At the r2SCAN+D4 level, a neutral Mg_{La} center in CaMg2LaAg4 [R-3m] (32-site supercell) shows a density of states within about 0.4 eV of the Fermi level of 0.507 states/eV per atom.
According to r2SCAN+D4, AlSiS3 [P-31m] has a mean electronic relative permittivity of 6.193 and a long-wavelength refractive index (mean over directions) of 2.489.
According to hybrid DFT (HSE06), a (001)-oriented film of ScHfNi (~8 Å thick, indexed on the ordered crystal's axes, outermost Sc replaced by Ti) has a computed band gap of 0.00 eV.
According to DFT-PBEsol, BaSr3O8 [Fmmm] has a formation energy of -1.99 eV per atom.
At the DSH level, a neutral O vacancy (next to 1 Ge, 1 Hf and 1 Sn) in HfSn2GeO8 [Immm] (24-atom cell) shows a computed widest gap near the Fermi level of 3.673 eV and a computed gap between filled and empty levels of 3.673 eV.
At the DFT-PBEsol level, LaBiO2Te [I4mm] shows a computed widest gap near the Fermi level of 0.849 eV and a computed gap between filled and empty levels of 0.849 eV.
At the DFT (r2SCAN) level, a neutral Ge-on-Si antisite (site 2 of 5) in GeSi5 [P63mc] (48-atom cell, Ge-rich) (remark: doubtful) shows a formation energy of 0.06 eV.
According to DFT-PBEsol, Ga5NPAs3 [Imm2] has a lowest optical phonon at the zone centre (negative if imaginary) of 58.06 cm⁻¹.